Computed values

| crystal | symmetry | system | theory | remark | result |
|---|---|---|---|---|---|
| RbNbCl6 | R-3 | temperature: 300 | PET-OMAD, anharmonic (SCPH) (on a structure that the potential relaxed and DFT didn't) | - | static ω$_{min}$ in the supercell (SCPH, ML potential, T = 300 K) 14 cm^-1; static frequency of the softest cell-doubling mode at 300 K (SCPH, machine-learned potential) 16 cm^-1; degree of anharmonicity σ at 300 K from SCPH with a machine-learning potential 0.38; vibrational free energy F$_{vib}$ at T = 300 K (SCPH, ML potential) -48.7 meV atom⁻¹; lowest temperature of dynamical stability from SCPH with an MLIP 0.0 K |
| Rb2TiAs2 | Ibam | - | r2SCAN+rVV10 | without LO-TO splitting | highest phonon wavenumber at q = 0 (without LO–TO splitting) 374 cm^-1 |
| YThS$_4$Br | Pmm2 | - | HSE06 | - | theoretical lowest direct bandgap 3.04 eV |
| CrP$_2$ (chromium diphosphide) | Cmc2$_1$ | - | r2SCAN | - | volume per atom 12.8 Å³ per atom |
| LiAuAl$_2$ | Fm-3m | - | r2SCAN | - | spin polarization of the current (negative for minority spin) 0.0 %; lowest plasma frequency ω$_p$ along any direction 4.75 eV; largest principal plasma frequency 4.75 eV; product of bulk resistivity and electron mean free path 20.6 10⁻¹⁶ Ω m²; resistivity times electron mean free path along the axis where the product is smallest 20.6 10⁻¹⁶ Ω m²; resistivity × electron MFP, worst axis 20.6 10⁻¹⁶ Ω m² |
| Zr$_4$P$_3$Te | P-6m2 | - | PBEsol | - | net magnetization 0.00 μB/atom |
| CaAu | Pm-3m | - | r2SCAN | - | volume per atom 23.4 Å³ per atom |
| Ca$_3$Hg$_2$ | P4/mbm | - | r2SCAN | - | theoretical density 5.74 g/cm³; energy relative to competing phases -1 meV atom⁻¹; cohesion energy 1.95 eV atom⁻¹; electronic density of states at the Fermi level N(E$_F$) 0.73 per eV per atom |